DFT results

RbK4AuP2 (P63/mmc) / r2SCAN+rVV10 / size of the Au NMR quadrupolar coupling CQ 861 MHz / Au NQR frequency ν_NQR (highest line) 430 MHz
Ir2CrTi3 (P4/mmm) / r2SCAN meta-GGA / size of the Ir NMR quadrupolar coupling CQ 254 MHz / Ir NQR frequency ν_NQR (highest line) 127 MHz